Relaxed structures from a DFT study of N on O's site next to a vacancy of Sc in Sc2O3 (Ia-3)

They can include metastable forms, forms that only their symmetry keeps from distorting, and reference structures, such as a clean host or a free molecule. Many lattices were held, and may come from another functional. Learned potentials proposed many of the starting structures, and made any amorphous part.

A supercell with the defect (1 N, 47 O and 31 Sc atoms, charge +4), relaxed in r2SCAN:
79
Lattice="0 9.8337 0 0 0 -9.8337 -9.8337 0 0" pbc="T T T"
Sc -4.972 0.037 -9.808
Sc -2.509 2.126 -9.799
Sc -4.916 4.871 -9.824
Sc -0.093 0.143 -9.724
Sc -9.743 4.775 -9.733
Sc -2.651 7.14 -9.651
Sc -7.194 7.623 -9.709
O -6.331 1.275 -8.878
O -3.515 3.63 -8.887
O -8.438 6.17 -8.912
O -1.422 8.604 -8.839
O -1.302 5.898 -8.614
O -8.547 8.849 -8.633
O -0.971 1.441 -8.524
O -8.873 3.481 -8.535
O -6.203 3.966 -8.463
O -4.027 6.294 -8.477
O -5.821 8.421 -8.509
O -3.645 0.946 -8.435
Sc -0.001 7.363 -7.765
Sc -4.925 2.468 -7.704
Sc -7.683 4.922 -7.368
Sc -2.784 4.887 -7.383
Sc -7.018 9.82 -7.381
Sc -2.133 0.043 -7.331
Sc -0.005 2.47 -6.995
Sc -4.98 7.352 -6.961
O -8.536 0.909 -6.361
O -1.263 3.992 -6.329
O -6.214 5.849 -6.281
O -3.653 8.89 -6.323
O -5.853 1.377 -6.213
O -3.959 3.538 -6.206
O -8.921 6.313 -6.232
O -0.953 8.435 -6.131
O -8.414 3.608 -5.891
O -1.354 1.278 -5.812
O -3.457 6.188 -5.805
O -6.316 8.551 -5.849
Sc -2.575 7.766 -5.061
Sc -9.666 9.826 -5.001
Sc -4.927 0.011 -4.929
Sc -7.333 2.135 -4.948
Sc -2.45 2.807 -4.94
Sc -9.675 4.857 -4.936
Sc -4.955 4.913 -4.919
Sc -7.45 7.039 -4.825
O -3.515 1.298 -3.959
O -6.294 3.619 -3.989
O -8.386 8.638 -3.932
O -8.892 1.446 -3.686
O -0.978 3.62 -3.632
O -8.461 5.69 -3.632
O -5.819 6.324 -3.615
O -3.855 8.471 -3.614
O -6.18 0.951 -3.542
O -3.656 3.963 -3.507
O -1.41 6.454 -3.512
O -1.12 8.551 -3.146
Sc -4.951 2.477 -2.822
N -1.011 7.384 -2.724
Sc -7.653 0.073 -2.571
Sc -7.031 4.919 -2.472
Sc -2.929 0.111 -2.361
Sc -2.249 4.695 -2.388
Sc -9.817 2.458 -2.148
Sc -4.917 7.371 -2.119
O -0.61 7.115 -1.593
O -1.324 0.943 -1.408
O -8.549 3.936 -1.37
O -6.367 8.827 -1.356
O -4.021 1.417 -1.266
O -5.852 3.503 -1.288
O -3.464 5.942 -1.33
O -8.492 1.185 -0.98
O -1.385 3.656 -0.919
O -6.22 6.177 -0.931
O -3.614 8.598 -0.915
Sc -7.349 2.762 -0.021

A supercell with the defect (1 N, 47 O and 31 Sc atoms, charge +4), relaxed in HSE06:
79
Lattice="0 9.8337 0 0 0 -9.8337 -9.8337 0 0" pbc="T T T"
Sc -4.975 0.036 -9.803
Sc -2.512 2.127 -9.796
Sc -4.916 4.868 -9.817
Sc -0.096 0.143 -9.723
Sc -9.741 4.763 -9.721
Sc -7.194 7.618 -9.706
Sc -2.661 7.142 -9.639
O -6.331 1.273 -8.873
O -3.516 3.63 -8.878
O -8.439 6.164 -8.911
O -1.423 8.602 -8.838
O -1.303 5.901 -8.62
O -8.552 8.842 -8.639
O -0.975 1.438 -8.522
O -8.867 3.474 -8.531
O -6.201 3.96 -8.461
O -4.026 6.29 -8.466
O -5.826 8.422 -8.505
O -3.645 0.949 -8.435
Sc -0.001 7.36 -7.766
Sc -4.924 2.467 -7.699
Sc -7.677 4.919 -7.366
Sc -2.783 4.885 -7.376
Sc -7.018 9.821 -7.378
Sc -2.135 0.043 -7.331
Sc -0.004 2.464 -6.995
Sc -4.982 7.353 -6.957
O -8.536 0.908 -6.36
O -1.26 3.988 -6.326
O -6.211 5.849 -6.277
O -3.654 8.89 -6.318
O -5.857 1.376 -6.211
O -3.954 3.539 -6.202
O -8.919 6.306 -6.234
O -0.959 8.435 -6.132
O -8.409 3.602 -5.898
O -6.315 8.55 -5.852
O -1.352 1.276 -5.814
O -3.456 6.19 -5.797
Sc -2.583 7.773 -5.06
Sc -9.662 9.824 -5.001
Sc -4.931 0.013 -4.926
Sc -7.331 2.137 -4.945
Sc -2.447 2.804 -4.937
Sc -9.662 4.847 -4.941
Sc -4.953 4.913 -4.913
Sc -7.447 7.037 -4.824
O -3.516 1.298 -3.952
O -6.29 3.617 -3.983
O -8.379 8.642 -3.935
O -8.891 1.446 -3.686
O -0.98 3.629 -3.631
O -8.449 5.68 -3.642
O -5.821 6.318 -3.608
O -3.874 8.476 -3.613
O -6.18 0.956 -3.539
O -3.655 3.959 -3.504
O -1.411 6.483 -3.471
O -1.154 8.577 -3.197
Sc -4.951 2.478 -2.818
N -1.005 7.433 -2.737
Sc -7.652 0.073 -2.573
Sc -7.031 4.916 -2.469
Sc -2.941 0.112 -2.357
Sc -2.252 4.693 -2.388
Sc -9.819 2.457 -2.147
Sc -4.921 7.37 -2.117
O -0.56 7.222 -1.628
O -1.332 0.946 -1.402
O -8.551 3.931 -1.362
O -6.377 8.822 -1.354
O -4.026 1.415 -1.261
O -5.854 3.507 -1.284
O -3.453 5.941 -1.322
O -8.499 1.183 -0.985
O -1.383 3.659 -0.922
O -6.213 6.176 -0.927
O -3.625 8.595 -0.912
Sc -7.347 2.759 -0.018

A supercell with the defect (1 N, 47 O and 31 Sc atoms, charge +4), relaxed in PBEsol:
79
Lattice="0 9.8337 0 0 0 -9.8337 -9.8337 0 0" pbc="T T T"
Sc -4.971 0.037 -9.805
Sc -2.512 2.121 -9.795
Sc -4.917 4.869 -9.821
Sc -0.097 0.142 -9.72
Sc -9.739 4.765 -9.722
Sc -7.188 7.627 -9.701
Sc -2.657 7.136 -9.645
O -6.328 1.274 -8.872
O -3.517 3.63 -8.879
O -8.439 6.165 -8.907
O -1.421 8.605 -8.834
O -1.303 5.901 -8.617
O -8.547 8.843 -8.636
O -0.972 1.438 -8.52
O -8.867 3.478 -8.53
O -6.201 3.961 -8.463
O -4.028 6.291 -8.473
O -5.818 8.424 -8.504
O -3.645 0.948 -8.436
Sc -0.001 7.361 -7.772
Sc -4.923 2.467 -7.705
Sc -7.685 4.922 -7.367
Sc -2.789 4.886 -7.378
Sc -7.012 9.822 -7.376
Sc -2.128 0.041 -7.328
Sc -0.008 2.467 -6.989
Sc -4.979 7.352 -6.952
O -8.533 0.911 -6.358
O -1.264 3.987 -6.326
O -6.214 5.85 -6.277
O -3.655 8.894 -6.318
O -5.854 1.375 -6.211
O -3.957 3.543 -6.204
O -8.921 6.306 -6.231
O -0.957 8.439 -6.136
O -8.413 3.605 -5.895
O -6.312 8.551 -5.851
O -1.351 1.279 -5.813
O -3.464 6.194 -5.805
Sc -2.579 7.774 -5.06
Sc -9.661 9.826 -5.004
Sc -4.928 0.01 -4.925
Sc -7.331 2.13 -4.946
Sc -2.448 2.81 -4.938
Sc -9.666 4.848 -4.939
Sc -4.956 4.914 -4.916
Sc -7.448 7.032 -4.826
O -3.521 1.3 -3.953
O -6.291 3.618 -3.987
O -8.376 8.644 -3.939
O -8.891 1.446 -3.686
O -0.982 3.621 -3.63
O -8.451 5.68 -3.639
O -5.822 6.318 -3.61
O -3.87 8.475 -3.614
O -6.182 0.957 -3.543
O -3.657 3.957 -3.509
O -1.427 6.457 -3.483
O -1.152 8.574 -3.202
Sc -4.951 2.477 -2.825
N -1.028 7.418 -2.728
Sc -7.653 0.075 -2.574
Sc -7.023 4.917 -2.471
Sc -2.937 0.115 -2.358
Sc -2.252 4.687 -2.384
Sc -9.816 2.455 -2.139
Sc -4.92 7.371 -2.111
O -0.613 7.2 -1.589
O -1.329 0.945 -1.397
O -8.55 3.931 -1.362
O -6.368 8.824 -1.35
O -4.025 1.416 -1.262
O -5.852 3.506 -1.286
O -3.465 5.941 -1.324
O -8.494 1.185 -0.983
O -1.383 3.653 -0.917
O -6.218 6.176 -0.929
O -3.618 8.598 -0.914
Sc -7.345 2.763 -0.019

A supercell with the defect (1 N, 47 O and 31 Sc atoms, charge +4), relaxed in RPBE:
79
Lattice="0 9.8337 0 0 0 -9.8337 -9.8337 0 0" pbc="T T T"
Sc -4.977 0.035 -9.811
Sc -2.512 2.123 -9.8
Sc -4.92 4.866 -9.825
Sc -0.097 0.134 -9.735
Sc -9.747 4.776 -9.739
Sc -7.204 7.625 -9.718
Sc -2.663 7.138 -9.641
O -6.346 1.268 -8.881
O -3.51 3.631 -8.888
O -8.439 6.166 -8.922
O -1.431 8.604 -8.844
O -1.306 5.896 -8.615
O -8.553 8.847 -8.636
O -0.968 1.442 -8.53
O -8.88 3.473 -8.542
O -6.203 3.965 -8.458
O -4.037 6.294 -8.47
O -5.82 8.408 -8.513
O -3.652 0.938 -8.429
Sc -0.004 7.362 -7.769
Sc -4.928 2.465 -7.704
Sc -7.687 4.923 -7.373
Sc -2.782 4.884 -7.381
Sc -7.023 9.813 -7.383
Sc -2.134 0.04 -7.329
Sc -0.009 2.468 -6.995
Sc -4.981 7.35 -6.954
O -8.545 0.9 -6.373
O -1.259 3.998 -6.335
O -6.211 5.841 -6.289
O -3.653 8.885 -6.323
O -5.852 1.378 -6.21
O -3.964 3.527 -6.203
O -8.927 6.321 -6.228
O -0.948 8.421 -6.129
O -8.407 3.61 -5.892
O -1.364 1.271 -5.806
O -3.436 6.174 -5.785
O -6.329 8.551 -5.845
Sc -2.566 7.76 -5.049
Sc -9.669 9.817 -5.001
Sc -4.928 0.006 -4.927
Sc -7.336 2.129 -4.949
Sc -2.45 2.807 -4.94
Sc -9.672 4.86 -4.933
Sc -4.959 4.91 -4.919
Sc -7.454 7.039 -4.822
O -3.51 1.295 -3.965
O -6.308 3.621 -3.991
O -8.387 8.63 -3.925
O -8.905 1.451 -3.694
O -0.978 3.621 -3.637
O -8.476 5.704 -3.612
O -5.819 6.332 -3.621
O -3.861 8.463 -3.613
O -6.18 0.944 -3.532
O -3.664 3.968 -3.499
O -1.385 6.478 -3.455
O -1.093 8.603 -3.152
Sc -4.955 2.476 -2.824
N -0.951 7.435 -2.698
Sc -7.662 0.066 -2.568
Sc -7.037 4.922 -2.472
Sc -2.931 0.113 -2.366
Sc -2.25 4.701 -2.388
Sc -9.822 2.457 -2.153
Sc -4.918 7.371 -2.119
O -0.475 7.202 -1.576
O -1.324 0.944 -1.419
O -8.558 3.938 -1.383
O -6.37 8.822 -1.367
O -4.03 1.423 -1.264
O -5.853 3.495 -1.284
O -3.462 5.946 -1.331
O -8.488 1.176 -0.98
O -1.397 3.663 -0.917
O -6.231 6.17 -0.932
O -3.609 8.603 -0.911
Sc -7.355 2.757 -0.025
